DFT results

1. orthorhombic HfV₅ (space group Cmmm, No. 65), on the lattice of NbV5: PBEsol density of states within about 0.2 eV of the Fermi level 1.653 states/eV per atom, Drude plasma energy (mean over directions) 5.615 eV, resistivity times mean free path, ρλ (mean over directions) 5.311 10⁻¹⁶ Ω m²
2. monoclinic GePbSi₂C₃Sn (space group Cm, No. 8): PBEsol density of states within about 0.2 eV of the Fermi level 0.109 states/eV per atom
3. orthorhombic TiW₃ (space group Immm, No. 71): r²SCAN density of states within about 0.2 eV of the Fermi level 0.720 states/eV per atom, mean Fermi velocity 4.468 10⁵ m/s
4. tetragonal Ta₂WC₂Si (space group I4mm, No. 107): r2SCAN+SOC density of states within about 0.2 eV of the Fermi level 0.403 states/eV per atom